Simulation summary

r2SCAN+rVV10 predicts that the AsS<sub>3</sub>Sb(100) surface (Pnma, #62) has a surface energy of 0.23 J/m².
DFT (r2SCAN) predicts that the (10-10) surface of Zr5ZnPb3 (P63/mcm) has a surface energy of 1.28 J/m².
DFT (r2SCAN) gives the BaInO<sub>3</sub>(211) surface (Pm-3m, #221) a surface energy of 0.84 J/m².
DFT (r2SCAN) predicts that the BaO<sub>3</sub>(210) surface (P-42<sub>1</sub>m, #113) has a surface energy of 0.78 J/m².
DFT (r2SCAN) predicts that the (11-22) surface of Ni2In-type Rb2S (P63/mmc) has a surface energy of 0.23 J/m².
r2SCAN+U gives the CrF<sub>6</sub>Na<sub>3</sub>(011) surface (P2<sub>1</sub>/c, #14) a surface energy of 0.56 J/m².
DFT (r2SCAN) gives the (110) surface of KAg9Al2 (I41/amd) a surface energy of 0.76 J/m².
DFT (r2SCAN) predicts that the MgO<sub>3</sub>Pt(01-12) surface (R3c, #161) (remark: may be polar) has a surface energy of 1.66 J/m².